Computed values

Ba2Bi (space group I4/mmm), (110) surface by DFT (PBE) → γ_surf 0.4 J m-2